{"compound": "ordered Ga0.5Al0.5Sb", "space_group": "P-4m2", "system": "barium-on-aluminum substitution, atomically ordered alloy", "method": "HSE06", "distance between Ba and its nearest neighbor Sb in the +1 charge state [Å]": 3.12, "barium displacement from the lattice site in the +1 charge state [Å]": 1.27, "distance between Ba and its nearest neighbor Sb in the 0 charge state [Å]": 3.18, "barium displacement from the lattice site in the 0 charge state [Å]": 1.18, "distance between Ba and its nearest neighbor Sb in the -1 charge state [Å]": 3.16, "barium displacement from the lattice site in the -1 charge state [Å]": 1.32}